First-principles data

According to MACE-MPA-0 (machine-learned potential), YLuHgO2 (space group I4mm) (remark: doubtful: it relaxed to a cell whose proportions differ from the given one's by over 8%) has a K0 of 63 GPa.
According to PBEsol, Ba2SnO4 (space group Fddd) has a Voigt–Reuss–Hill shear modulus of 20.53 GPa, a modulus of elasticity (Hill average) of 55.89 GPa, a ν_VRH of 0.361, an aggregate compressional wave velocity VP of 4.147 km s⁻¹ and a polycrystalline transverse sound velocity of 1.933 km s⁻¹.
At the PBEsol level, rhombohedral ScZrP2 (space group R-3m) shows a formation enthalpy of -1.53 eV atom⁻¹.
At the HSE06 level, AcAgOTe (space group P4/nmm) shows a calculated energy gap of 2.15 eV.
According to PBEsol, triclinic SiGe3N4O2 (space group P1) has a formation enthalpy of -0.87 eV atom⁻¹.
According to HISS, tetragonal MnFe2Co3 (space group P4/mmm) ((110) in-plane biaxial strain of +2.4%, no out-of-plane cell relaxation) has a calculated energy gap of 0.00 eV.
At the HSE06 level, tetragonal YRu2AsSi (space group I4mm) (remark: doubtful: it includes the strain energy of another functional's geometry) shows a formation enthalpy of -1.07 eV atom⁻¹.
According to HISS, monoclinic aluminium selenide (space group Cc) has a calculated energy gap of 3.45 eV. Experiment gives it a band gap of 3.1 eV (α, monoclinic).
At the HSE06 level, ScPtLi2 (space group P4/mmm) (at 10 GPa) shows a calculated energy gap of 0.00 eV.
According to PBE0, Li2SOH2 (space group Pmn21) has a cell volume per atom of 11.1 Å³/atom.
According to PET-OMat-S (machine-learned potential), LaLu2Ga2 (space group I4/mmm) has a Voigt–Reuss–Hill shear modulus of 27.51 GPa, a modulus of elasticity (Hill average) of 70.58 GPa, a stiffness matrix element C11 of 72.10 GPa, a stiffness matrix element C12 of 42.94 GPa, a stiffness matrix element C13 of 38.66 GPa and a stiffness matrix element C33 of 108.9 GPa.
According to SevenNet-0+D3(BJ) (machine-learned potential), rhombohedral ZnS2C2O6F6 (space group R-3) has a cell volume per atom of 13.1 Å³/atom.
According to LDA, tetragonal Mo2Si (space group I4/mcm) has a wavenumber of the lowest-lying optical phonon at the Brillouin zone centre (negative if imaginary) of 148.9 cm-1.
At the HSE06 level, tetragonal W3TiCN3 (space group P4mm) shows a mean density of states in a window of roughly ±0.2 eV centred on EF of 0.378 states/eV per atom.
At the PBEsol+SOC level, MgZrAuAg (space group F-43m) shows a stiffness matrix element C44 of 60.58 GPa, a ν_VRH of 0.352, an aggregate compressional wave velocity VP of 4.232 km s⁻¹, a polycrystalline transverse sound velocity of 2.020 km s⁻¹ and an elastic Debye temperature θD of 256.8 K.
According to DD-PBE0, anatase titania (uniaxially strained by +1.5% along [100]) has a calculated energy gap of 3.53 eV. In experiments on unstrained TiO2 (anatase, I41/amd), the band gap is 3.2 eV (bulk value).